First-principles data

r²SCAN+U run on rhombohedral BiFeMnO6Sr (No. 146) finished: n(Bi 6s) per atom summed over filled states = 1.8, DOS-weighted average of E − E_VBM over occupied Bi 6s states = -8.51 eV, n(Bi 6p) per atom summed over filled states = 1.3, DOS-weighted average of E − E_VBM over occupied Bi 6p states = -3.63 eV, n(Mn 3d) per atom summed over filled states = 4.8, DOS-weighted average of E − E_VBM over occupied Mn 3d states = -4.02 eV